Simulation summary

Crystal & Space group & Functional & Remark & ΔE$_f$ [eV/atom] \\
\hline
hexagonal Bi2 Hf6 Ni1 & P-62m, no. 189 & r2SCAN+rVV10 & - & -0.33 \\
A15 Nb$_3$Pt & Pm-3n, no. 223 & MACE-MPA-0 (machine-learned potential) & - & -0.43 \\
rhombohedral Mg4 Pd1 Pt2 Zn1 & R-3m, no. 166 & r2SCAN & - & -0.69 \\
cubic Mn1 Pd4 Sc1 & F-43m, no. 216 & SevenNet-0 (machine-learned potential) & - & -0.40 \\
trigonal ordered InTe$_{0.25}$Se$_{0.5}$S$_{0.25}$ & P3m1, no. 156 & r2SCAN+D3(BJ) & - & -0.61 \\
orthorhombic Fe2 Ge3 Mn1 & Cmmm, no. 65 & PBEsol & - & -0.20 \\
tetragonal La4 O1 Tl2 & I4/mmm, no. 139 & PBEsol & - & -1.07 \\
trigonal ordered In$_{1.5}$Ga$_{1.5}$NAs$_2$ & P3m1, no. 156 & PET-MAD-S 1.6 (machine-learned potential) & - & -0.22 \\
tetragonal Au5 Pd1 & P4/mmm, no. 123 & HSE06 & - & -0.06 \\
tetragonal Mg2 Pt9 Ru1 & P4/mmm, no. 123 & r2SCAN+rVV10 & - & -0.39 \\
trigonal Hf3 S4 Te2 & P-3m1, no. 164 & LDA & doubtful: it includes the strain energy of another functional's geometry & -1.39 \\
monoclinic Hf1 S6 Ti2 & C2/m, no. 12 & mBEEF & doubtful: it includes the strain energy of another functional's geometry & -1.24 \\
cubic Ge1 Li1 Rh1 Ti1 & F-43m, no. 216 & HSE06 & - & -0.88 \\
orthorhombic Fe1 Ga1 Mn1 & Pnma, no. 62 & PBEsol & - & -0.07 \\
tetragonal Co2 Ge2 Y1 & I4/mmm, no. 139 & HSE06 & doubtful: it includes the strain energy of another functional's geometry & -0.47 \\
orthorhombic Lu3 Si7 & Cmmm, no. 65 & PBEsol & - & -0.50 \\